Calculated properties

r²SCAN+rVV10 predicts that ordered In₀.₈₇₅Ga₀.₁₂₅P (space group F4̄3m, No. 216) has an elongation of the equilibrium morphology of 1, a flatness of the equilibrium crystal shape of 1, a mean surface energy of the equilibrium morphology of 0.86 J/m^2, a formation energy E_f of 5 nm NPs of -0.182 eV atom⁻¹ and a Wulff shape sphericity Ψ of 0.924.

DFT-r2SCAN gives Pd₆CuSn₂ (space group P4₂/mnm, No. 136) a total magnetic moment per atom of 0.0 μB/atom.

DFT-r2SCAN gives Hf9Mo4B (space group P63/mmc) a γ (most stable face and termination) of 1.95 J/m^2.

r²SCAN for the defects, against the other code's G0W0 band edges gives tetragonal beta-bismuth trioxide an n-type dopability limit EC − EF (EC from one-shot GW) of -0.05 eV.